Computed values

BaSr2Zn [I4/mmm]
functional: DFT-r2SCAN
enthalpy of formation: -0.09 eV per atom

Sc4MgNi [F-43m]
functional: DFT-r2SCAN
enthalpy of formation: -0.17 eV per atom

Fe$_{2}$Pd$_{4}$Au$_{3}$ [C2/m]
functional: DFT-r2SCAN
enthalpy of formation: -0.08 eV per atom

Cs$_{2}$IBr$_{7}$ [I4/mmm]
functional: r²SCAN+rVV10
enthalpy of formation: -0.86 eV per atom